First-principles data

crystal & symmetry & case & theory & electronic density of states near the Fermi level (within about 0.2 eV) [states/eV per atom] \\
\hline
O4Sc4Ti & I4/m & - & HISS & 0.443 \\
Mo5Ta & Cmmm & +2% biaxial strain in the (001) plane, other dimensions held & AM05 & 0.524 \\